According to r²SCAN with spin–orbit coupling, SnPbLi₂SeS₃ [Cm] has a VB spin splitting of 17 meV, a linear spin-splitting coefficient for holes of 0.08 eV Å and a CB spin splitting of 1100 meV.